Simulation summary

MgCdS2 in P-4m2 was studied in DFT-LDA, where its energy of mixing from MgS and CdS in the F-43m structure equals -1.924 meV/atom.
Within WC, MgCd3S4 in P-43m (remark: doubtful: it includes the strain energy of another functional's geometry) is found to have an energy of mixing from MgS and CdS in the F-43m structure of 0.609 meV/atom.